Computed values

intermetallic Sc4ZrPd (space group P4/mmm) by DFT-r2SCAN → average Bader charge of Sc 0.90 e, average Bader charge of Zr -1.23 e, average Bader charge of Pd -2.14 e
TlNbWO6 (thallium niobium tungsten oxide) (space group Imma) by DFT-r2SCAN → average Bader charge of Tl 0.88 e, average Bader charge of Nb 2.93 e, average Bader charge of W 3.20 e, average Bader charge of O -1.17 e
intermetallic PuGa2 (space group P6/mmm) by DFT-r2SCAN → average Bader charge of Pu 1.33 e, average Bader charge of Ga -0.67 e
KBe4B3O9 (space group P2/c) by DFT-r2SCAN → average Bader charge of K 0.87 e, average Bader charge of Be 1.76 e, average Bader charge of B 2.42 e, average Bader charge of O -1.69 e